DFT results

formula  space group  case  theory  result
Pd2MnSn  Fm-3m  -  G0W0 from PBEsol  τe at 2 eV (G₀W₀, PBEsol starting point) 2.3 fs; PBEsol+G₀W₀ inelastic mean free path (IMFP) of 2 eV electrons 1.2 nm; PBEsol+G₀W₀ inelastic mean free path (IMFP) of 5 eV electrons 1.2 nm; hole lifetime at 2 eV (G0W0 on PBEsol) 6.7 fs; hot-hole inelastic scattering length at 2 eV by G0W0 starting from PBEsol 1.2 nm; majority/minority spin ratio of the hot-electron mean free path at 2 eV from one-shot GW on top of PBEsol 9.9
Mn3GeC  I4/mcm  -  G0W0 from PBEsol  τe at 2 eV (G₀W₀, PBEsol starting point) 3.1 fs; PBEsol+G₀W₀ inelastic mean free path (IMFP) of 2 eV electrons 0.7 nm; PBEsol+G₀W₀ inelastic mean free path (IMFP) of 5 eV electrons 0.4 nm; hole lifetime at 2 eV (G0W0 on PBEsol) 3.0 fs; hot-hole inelastic scattering length at 2 eV by G0W0 starting from PBEsol 0.5 nm; majority/minority spin ratio of the hot-electron mean free path at 2 eV from one-shot GW on top of PBEsol 0.88
α′-FeCo  -  -  G0W0 from PBEsol  τe at 2 eV (G₀W₀, PBEsol starting point) 3.0 fs; PBEsol+G₀W₀ inelastic mean free path (IMFP) of 2 eV electrons 2.0 nm; PBEsol+G₀W₀ inelastic mean free path (IMFP) of 5 eV electrons 1.2 nm; hole lifetime at 2 eV (G0W0 on PBEsol) 6.7 fs; hot-hole inelastic scattering length at 2 eV by G0W0 starting from PBEsol 1.3 nm; majority/minority spin ratio of the hot-electron mean free path at 2 eV from one-shot GW on top of PBEsol 19.0
ScTi4N4  I4/m  start: PBEsol  G0W0 from PBEsol  τe at 2 eV (G₀W₀, PBEsol starting point) 4.6 fs; PBEsol+G₀W₀ inelastic mean free path (IMFP) of 2 eV electrons 0.82 nm; hole lifetime at 2 eV (G0W0 on PBEsol) 4.4 fs; hot-hole inelastic scattering length at 2 eV by G0W0 starting from PBEsol 1.2 nm; PBEsol+G₀W₀ inelastic mean free path (IMFP) of 5 eV electrons 0.3 nm
low-temperature phase MnBi  -  -  G0W0 from PBEsol  τe at 2 eV (G₀W₀, PBEsol starting point) 2.2 fs; PBEsol+G₀W₀ inelastic mean free path (IMFP) of 2 eV electrons 1.2 nm; PBEsol+G₀W₀ inelastic mean free path (IMFP) of 5 eV electrons 1.0 nm; hole lifetime at 2 eV (G0W0 on PBEsol) 5.5 fs; hot-hole inelastic scattering length at 2 eV by G0W0 starting from PBEsol 1.7 nm; majority/minority spin ratio of the hot-electron mean free path at 2 eV from one-shot GW on top of PBEsol 7.3
orthorhombic MnCoSi  -  -  G0W0 from PBEsol  τe at 2 eV (G₀W₀, PBEsol starting point) 3.4 fs; PBEsol+G₀W₀ inelastic mean free path (IMFP) of 2 eV electrons 1.0 nm; PBEsol+G₀W₀ inelastic mean free path (IMFP) of 5 eV electrons 0.7 nm; hole lifetime at 2 eV (G0W0 on PBEsol) 3.2 fs; hot-hole inelastic scattering length at 2 eV by G0W0 starting from PBEsol 0.3 nm; majority/minority spin ratio of the hot-electron mean free path at 2 eV from one-shot GW on top of PBEsol 9.1
MnFe6Si  Cmmm  -  G0W0 from PBEsol  τe at 2 eV (G₀W₀, PBEsol starting point) 2.9 fs; PBEsol+G₀W₀ inelastic mean free path (IMFP) of 2 eV electrons 0.7 nm; PBEsol+G₀W₀ inelastic mean free path (IMFP) of 5 eV electrons 0.7 nm; hole lifetime at 2 eV (G0W0 on PBEsol) 3.4 fs; hot-hole inelastic scattering length at 2 eV by G0W0 starting from PBEsol 0.3 nm; majority/minority spin ratio of the hot-electron mean free path at 2 eV from one-shot GW on top of PBEsol 3.9
MnFeGa  Pnma  -  G0W0 from PBEsol  τe at 2 eV (G₀W₀, PBEsol starting point) 3.1 fs; PBEsol+G₀W₀ inelastic mean free path (IMFP) of 2 eV electrons 0.7 nm; PBEsol+G₀W₀ inelastic mean free path (IMFP) of 5 eV electrons 0.7 nm; hole lifetime at 2 eV (G0W0 on PBEsol) 3.0 fs; hot-hole inelastic scattering length at 2 eV by G0W0 starting from PBEsol 0.4 nm; majority/minority spin ratio of the hot-electron mean free path at 2 eV from one-shot GW on top of PBEsol 16.6
MnNi5  Cmmm  -  G0W0 from PBEsol  τe at 2 eV (G₀W₀, PBEsol starting point) 3.9 fs; PBEsol+G₀W₀ inelastic mean free path (IMFP) of 2 eV electrons 1.7 nm; PBEsol+G₀W₀ inelastic mean free path (IMFP) of 5 eV electrons 1.5 nm; hole lifetime at 2 eV (G0W0 on PBEsol) 1.7 fs; hot-hole inelastic scattering length at 2 eV by G0W0 starting from PBEsol 0.3 nm; majority/minority spin ratio of the hot-electron mean free path at 2 eV from one-shot GW on top of PBEsol 13.0
C1b MnPtSn  -  -  G0W0 from PBEsol  τe at 2 eV (G₀W₀, PBEsol starting point) 4.3 fs; PBEsol+G₀W₀ inelastic mean free path (IMFP) of 2 eV electrons 1.4 nm; PBEsol+G₀W₀ inelastic mean free path (IMFP) of 5 eV electrons 1.2 nm; hole lifetime at 2 eV (G0W0 on PBEsol) 3.9 fs; hot-hole inelastic scattering length at 2 eV by G0W0 starting from PBEsol 0.9 nm; majority/minority spin ratio of the hot-electron mean free path at 2 eV from one-shot GW on top of PBEsol 7.8
ZrNb3C4  R-3m  start: PBEsol  G0W0 from PBEsol  τe at 2 eV (G₀W₀, PBEsol starting point) 7.5 fs; PBEsol+G₀W₀ inelastic mean free path (IMFP) of 2 eV electrons 3.3 nm; hole lifetime at 2 eV (G0W0 on PBEsol) 12.0 fs; hot-hole inelastic scattering length at 2 eV by G0W0 starting from PBEsol 8.1 nm; PBEsol+G₀W₀ inelastic mean free path (IMFP) of 5 eV electrons 1.45 nm
Mn2Fe21B6  Fm-3m  -  G0W0 from PBEsol  τe at 2 eV (G₀W₀, PBEsol starting point) 2.7 fs; PBEsol+G₀W₀ inelastic mean free path (IMFP) of 2 eV electrons 0.5 nm; PBEsol+G₀W₀ inelastic mean free path (IMFP) of 5 eV electrons 0.4 nm; hole lifetime at 2 eV (G0W0 on PBEsol) 3.1 fs; hot-hole inelastic scattering length at 2 eV by G0W0 starting from PBEsol 0.2 nm; majority/minority spin ratio of the hot-electron mean free path at 2 eV from one-shot GW on top of PBEsol 3.9
FeCoB  Fmmm  -  G0W0 from PBEsol  τe at 2 eV (G₀W₀, PBEsol starting point) 2.6 fs; PBEsol+G₀W₀ inelastic mean free path (IMFP) of 2 eV electrons 0.9 nm; PBEsol+G₀W₀ inelastic mean free path (IMFP) of 5 eV electrons 0.8 nm; hole lifetime at 2 eV (G0W0 on PBEsol) 2.5 fs; hot-hole inelastic scattering length at 2 eV by G0W0 starting from PBEsol 0.5 nm; majority/minority spin ratio of the hot-electron mean free path at 2 eV from one-shot GW on top of PBEsol 5.1
MnFe8  I4/mmm  -  G0W0 from PBEsol  τe at 2 eV (G₀W₀, PBEsol starting point) 2.9 fs; PBEsol+G₀W₀ inelastic mean free path (IMFP) of 2 eV electrons 0.7 nm; PBEsol+G₀W₀ inelastic mean free path (IMFP) of 5 eV electrons 1.1 nm; hole lifetime at 2 eV (G0W0 on PBEsol) 3.2 fs; hot-hole inelastic scattering length at 2 eV by G0W0 starting from PBEsol 0.6 nm; majority/minority spin ratio of the hot-electron mean free path at 2 eV from one-shot GW on top of PBEsol 3.4
Pd2SbTe  P-6m2  start: PBEsol  G0W0 from PBEsol  τe at 2 eV (G₀W₀, PBEsol starting point) 5.9 fs; PBEsol+G₀W₀ inelastic mean free path (IMFP) of 2 eV electrons 3.9 nm; hole lifetime at 2 eV (G0W0 on PBEsol) 8.4 fs; hot-hole inelastic scattering length at 2 eV by G0W0 starting from PBEsol 2.6 nm; PBEsol+G₀W₀ inelastic mean free path (IMFP) of 5 eV electrons 2.0 nm
FePd8  I4/mmm  -  G0W0 from PBEsol  τe at 2 eV (G₀W₀, PBEsol starting point) 4.1 fs; PBEsol+G₀W₀ inelastic mean free path (IMFP) of 2 eV electrons 4.7 nm; PBEsol+G₀W₀ inelastic mean free path (IMFP) of 5 eV electrons 2.4 nm; hole lifetime at 2 eV (G0W0 on PBEsol) 2.1 fs; hot-hole inelastic scattering length at 2 eV by G0W0 starting from PBEsol 0.5 nm; majority/minority spin ratio of the hot-electron mean free path at 2 eV from one-shot GW on top of PBEsol 4.8